{"compound": "BCo2", "space_group": "I4/mcm, no. 140", "system": "ferromagnetic configuration", "method": "r2SCAN", "calculated band gap [eV]": 0.00, "lab value": "BCo2 (I4/mcm): band gap 0 eV (a metal, no gap)"}
{"compound": "Na4O5Te", "space_group": "I4, no. 79", "method": "HSE06", "calculated band gap [eV]": 3.58}
{"compound": "AsS2SnY4", "space_group": "P2/m, no. 10", "system": "cell parameters taken from Y4SnSbS2", "method": "PET-OMAD-S (machine-learned potential)", "bulk modulus [GPa]": 64}
{"compound": "CsLaCdTe3", "space_group": "Cmcm", "method": "HSE06", "longest distance from Cd to its first shell of neighbours [Å]": 2.912}